First-principles data

Within r2SCAN meta-GGA, La2Pd2In (Immm) is found to have a field gradient Vzz (La) of 6.29 ×10²¹ V/m², a field gradient's asymmetry (La) of 0.77, a quadrupole coupling size (La) of 31.3 MHz, a highest NQR line (La) of 6.29 MHz, a field gradient Vzz (Pd) of 15.4 ×10²¹ V/m² and a field gradient's asymmetry (Pd) of 0.03.
Within r2SCAN meta-GGA, Y2Mn3Si5 (P4/mnc) is found to have a field gradient Vzz (Y) of 5.87 ×10²¹ V/m² and a field gradient's asymmetry (Y) of 0.66.
magnetoplumbite-type CaAl12O19 was studied in r2SCAN meta-GGA, where its field gradient Vzz (Ca) equals -0.94 ×10²¹ V/m², its field gradient's asymmetry (Ca) equals 0.00, its quadrupole coupling size (Ca) equals 0.927 MHz and its highest NQR line (Ca) equals 0.199 MHz.
Within r2SCAN+rVV10, Rb2BeHfSe4 (Fddd) is found to have a field gradient Vzz (Rb) of 3.00 ×10²¹ V/m², a field gradient's asymmetry (Rb) of 0.63, a quadrupole coupling size (Rb) of 9.68 MHz, a highest NQR line (Rb) of 5.16 MHz, a field gradient Vzz (Be) of -0.088 ×10²¹ V/m² and a field gradient's asymmetry (Be) of 0.01.
LaRuSb3 (Pbcm) was studied in r2SCAN+rVV10, where its field gradient Vzz (La) equals -4.01 ×10²¹ V/m², its field gradient's asymmetry (La) equals 0.98, its quadrupole coupling size (La) equals 20.0 MHz, its highest NQR line (La) equals 3.85 MHz, its field gradient Vzz (Ru) equals 2.08 ×10²¹ V/m² and its field gradient's asymmetry (Ru) equals 0.64.
La2AgAl2 (C2/m) was studied in r2SCAN meta-GGA, where its field gradient Vzz (Ag) equals 18.1 ×10²¹ V/m² and its field gradient's asymmetry (Ag) equals 0.02.
Within r2SCAN+rVV10, CsAcTe4 (P4/nbm) is found to have a field gradient Vzz (Cs) of -4.43 ×10²¹ V/m², a field gradient's asymmetry (Cs) of 0.00, a quadrupole coupling size (Cs) of 0.367 MHz, a highest NQR line (Cs) of 0.079 MHz, a field gradient Vzz (Ac) of 3.09 ×10²¹ V/m² and a field gradient's asymmetry (Ac) of 0.00.
Within r2SCAN meta-GGA, Bi2(SO4)(TeO3)2 (C2/c) is found to have a field gradient Vzz (S) of -0.61 ×10²¹ V/m², a field gradient's asymmetry (S) of 0.03, a quadrupole coupling size (S) of 1.02 MHz and a highest NQR line (S) of 0.508 MHz.